Calculated properties

- a-SiO2 slab with 4.1 surface OH per nm², full inhibitor layer of phenylphosphonic acid (bound by PhPO3H2 + OH* → PC6H6O3* + H2O), grafting density 3.4 molecules/nm², 1.45 nm² simulation cell: r²SCAN+rVV10 (remark: one patch of a glass that a learned potential made; the slab has a lower form) average O-Si bond length to the surface 1.62 angstrom, mean Bader charge of the largest adsorbed fragment of a molecule -0.84 e, inhibitor-induced change in the dipole moment of the cell, relative to the uninhibited surface, positive if its positive end points away from the surface 0.44 e Å